octafluorocyclobutane adsorbed on α-cristobalite SiO2(101) with 4.9 single silanols per nm² (coverage 0.61 per nm², intact) was studied in r²SCAN+rVV10 (remark: this method missed its lab check), where its adsorption energy, defined as E(adsorbate/surface) − E(surface) − E(free adsorbate) equals -0.45 eV.